## C-type scandium sesquioxide, Zr$_{\mathrm{Sc}}$ center, charge +1, on the Sc site with 6 O at 2.08 to 2.16 Å, atom: O with 1 Zr at 2.08 Å and 3 Sc at 2.12 to 2.20 Å, 2.1 Å from the defect
r²SCAN ΔSCF results
remark: such values missed their lab check
O 1s XPS chemical shift relative to the defect-free host: 0.61 eV
O 1s initial-state CLS vs. defect-free bulk: 0.61 eV
final-state contribution to the O 1s core-level shift relative to the perfect crystal: 0.00 eV